Computed values

Task: estimate the DFT-PBEsol result for the tetragonal BeCd$_3$S$_4$ (100) surface (I$\bar{4}$2m) (film thickness 8.4 Å).
Answer: surface energy 1.1 J/m2

Q: What does DFT-PBEsol give for a W substitutional on In (W$_{\mathrm{In}}$) in cubic Pd$_3$In (Pm$\bar{3}$m) (substituted fraction x = 1/8)?
A: The density of states within about 0.4 eV of the Fermi level is 0.605 states/eV per atom.

Task: estimate the DFT (r2SCAN) result for the rhombohedral In$_5$N$_4$P (11$\bar{2}$0) surface (R3m) (film thickness 5.4 Å).
Answer: mean distance to the nearest neighbour 2.140 Å, distance between the film's outermost nuclei 4.821 Å and shortest distance between two atoms 2.064 Å

Q: What does PET-OMat-S (machine-learned potential) give for the (110) surface of ZrTiAg (I4mm) (8.7 Å film)?
A: The surface energy is 1.6 J/m2.

Task: estimate the r2SCAN+rVV10 result for the tetragonal Fe$_5$Co$_4$Ni (110) surface (P4/m) (film thickness 8.8 Å).
Answer: work function 4.2 eV

Task: estimate the PBEsol+DMFT result for Pt substituting for Ni in Hf2NiAsP (P63/mmc) (1 in 6).
Answer: largest lasting moment of a d shell in the paramagnet 0.031 μB and largest instantaneous moment of a d shell 0.965 μB

Q: What does BEEF-vdW give for the monoclinic Zr$_2$S$_3$ (010) surface (C2/m) (film thickness 5.4 Å) (remark: doubtful: it includes the strain energy of another functional's geometry)?
A: The surface energy is 0.6 J/m2.

Q: What does DFT (r2SCAN) give for the tetragonal CsTl$_2$NbTe$_4$ (001) surface (I$\bar{4}$2m) (film thickness 4.5 Å)?
A: The ionization potential is 5.6 eV.

Task: estimate the HISS+SOC result for the cubic MgRhPdZn (110) surface (F$\bar{4}$3m) (film thickness 8.6 Å) (remark: doubtful).
Answer: density of states within about 0.2 eV of the Fermi level 0.183 states/eV per atom

Q: What does r2SCAN+D3(BJ)-ATM give for the monoclinic YSeO$_3$F (010) surface (P2$_1$/m) (film thickness 14.0 Å)?
A: The surface energy is 0.6 J/m2.

Q: What does N12 give for a neutral vanadium vacancy (Vac$_{\mathrm{V}}$) in cubic VRu$_2$Zn (Fm$\bar{3}$m) (32-atom supercell)?
A: The density of states within about 0.4 eV of the Fermi level is 0.912 states/eV per atom.

Task: estimate the DFT (LDA) result for tetragonal ordered Ga$_2$P$_{0.5}$Sb$_{0.5}$Bi (P$\bar{4}$2m).
Answer: calculated band gap 0.0 eV

Task: estimate the PET-MAD-S 1.6 (machine-learned potential) result for a Ge substitutional on Pb (Ge$_{\mathrm{Pb}}$) (6-fold site) in shandite-type Pd$_3$Pb$_2$Se$_2$ (substituted fraction x = 1/8).
Answer: substitution energy 0.9 eV

Task: estimate the hybrid DFT (HSE06) result for monoclinic SnGaF$_5$ (C2/c).
Answer: calculated widest gap near the Fermi level 4.999 eV and calculated gap between filled and empty levels 4.999 eV

Q: What does DFT (r2SCAN) give for monoclinic Ti$_2$Pt$_2$CoCu$_3$ (Pm)?
A: The volume is 13 Å³/atom.

Task: estimate the HSEsol result for a (001) film of CrAl12 (about 8 Å thick, with Ga for the outermost Al).
Answer: calculated band gap 0.0 eV